Computed values

r2SCAN gives melt-quenched amorphous Si0.74P0.11B0.08Al0.07O1.98 (remark: a learned potential made the glass) a dielectric constant κ (static) of 4.079.